Compound, Space group, System, Theory, Remark, Result
SnPtS2Se2, -, "nanosheet, both in-plane lattice constants changed by +2.4%", PW91, -, hole mass (harmonic mean over directions) 0.459 m_e
TaVSe5, Pm, +2% equibiaxial strain in (001), DFT (LDA), doubtful: the gap is so narrow that the bands may be inverted, hole mass (harmonic mean over directions) 1.468 m_e
monoclinic InGaO3, C2/m, +1.6% equibiaxial strain in (001), DFT (PBEsol), doubtful, hole mass (harmonic mean over directions) 1.902 m_e
LaNbO4, P-4m2, -, r²SCAN+D3(BJ)-ATM, -, hole mass (harmonic mean over directions) 5.777 m_e
YBi2O4Cl, P4/mmm, uniaxial strain ε = +0.75% along [001], revTPSS, -, "hole mass (harmonic mean over directions) 0.950 m_e; energy relative to the unstrained cell 0.153 meV/atom; uniaxial stress, positive in tension 0.598 GPa"
ordered Ge0.2Si0.8C, R3m, -, DFT (PBEsol), -, hole mass (harmonic mean over directions) 0.514 m_e
AlScO3, P3m1, -, PBE+D3(BJ), doubtful, hole mass (harmonic mean over directions) 4.410 m_e
HfZr3O8, C222, -, LAK, doubtful, hole mass (harmonic mean over directions) 1.993 m_e
LuBiSc2O6, R32, -, PW91, -, hole mass (harmonic mean over directions) 3.065 m_e
ordered Zr0.25Ti0.75O2, C222, shear strain of +1.2% between the [100] and [010] directions, GFN1-xTB (tight binding), "doubtful: the cells may differ in a second way, such as a distortion that only some of them made, so their differences needn't come from the stated change", hole mass (harmonic mean over directions) 3.651 m_e; energy relative to the unstrained cell -0.755 meV/atom; shear stress -0.026 GPa
ordered Hf0.25Zr0.5Ti0.25O2, I-42m, uniaxial strain ε = +1.6% along [001], DFT (PBE), -, "hole mass (harmonic mean over directions) 1.719 m_e; energy relative to the unstrained cell 2.012 meV/atom; uniaxial stress, positive in tension 3.687 GPa"
ordered Sc0.25Ga0.25Al0.5N, P-42m, shear strain of +2.25% between the [001] and [100] directions, GLLB-SC, doubtful, hole mass (harmonic mean over directions) 1.946 m_e
ordered CdIn1.5Ga0.5O4, R-3m, -, PBEsol+D3(BJ), doubtful, hole mass (harmonic mean over directions) 1.540 m_e
ordered Cd0.5Zn0.5Te, R3m, -3.6% equibiaxial strain in (0001), PBE+D3, -, "hole mass (harmonic mean over directions) 0.162 m_e; energy relative to the unstrained cell 22.44 meV/atom; mean in-plane stress, positive in tension -3.243 GPa"
CuAu-ordered Ga0.5Al0.5As, P-4m2, -0.5% equibiaxial strain in (001), rSCAN, -, "hole mass (harmonic mean over directions) 0.190 m_e; energy relative to the unstrained cell 1.089 meV/atom; mean in-plane stress, positive in tension -0.616 GPa"
Mg2LaTaO6, R-3, +2% equibiaxial strain in (0001), optB88-vdW, doubtful, hole mass (harmonic mean over directions) 1.433 m_e
cubic perovskite PbSnO3, -, -, DFT (r2SCAN), doubtful, hole mass (harmonic mean over directions) 1.430 m_e
YIn2AlO6, R3, +1.6% axial strain along [0001] at fixed cross-section, DFT (PBE), -, "hole mass (harmonic mean over directions) 2.432 m_e; energy relative to the unstrained cell 2.168 meV/atom; uniaxial stress, positive in tension 3.417 GPa"
ordered PbZr0.5Ti0.5O3, I4/m, "+3% biaxial strain in (001), no Poisson relaxation", DFT (PBE), -, "hole mass (harmonic mean over directions) 0.768 m_e; energy relative to the unstrained cell 25.29 meV/atom; mean in-plane stress, positive in tension 9.361 GPa"
LiAsO3, R-3c, +0.5% equibiaxial strain in (0001), GLLB-SC, doubtful, hole mass (harmonic mean over directions) 1.910 m_e
GaB2N3, Cmcm, -, r²SCAN+rVV10, -, hole mass (harmonic mean over directions) 0.801 m_e
SrPbZrHfO6, I-4, -, WC, doubtful, hole mass (harmonic mean over directions) 1.849 m_e
ordered Ge0.125Si0.875C, Pm, using the SnSi7C8 cell parameters, DFT (PBE), -, hole mass (harmonic mean over directions) 0.621 m_e
B3P2As, I-4m2, +1% axial strain along [100] at fixed cross-section, DFT (r2SCAN), -, "hole mass (harmonic mean over directions) 0.255 m_e; energy relative to the unstrained cell 1.401 meV/atom; uniaxial stress, positive in tension 3.784 GPa"